Calculated properties

crystal & space group & case & functional & result \\
\hline
Ba2AlNbO6 & Fm-3m & - & r2SCAN & frequency of the lowest Γ-point optical mode (negative values denote imaginary frequencies) 139.5 1/cm \\
trigonal ScAlN2 & P3m1 & -2.4% isotropic strain within the (0001) plane & r2SCAN & εzz (z normal to the (0001) plane) 2.314 % \\